First-principles data

Within r2SCAN+rVV10, a Mo atom (in C6MoO5; bonded to 6 C) of reacted Mo(CO)6 (split into C6MoO5 (on Al) and O (on Al)) on bare Al(111) (coverage 0.91 per nm²) (remark: other products may be lower) is found to have a d_min(Mo–C) of 2.00 Å, a length of the longest molybdenum–carbon bond of 2.34 Å and a height h above the top non-H atom of the adsorbate-free slab of 3.2 Å.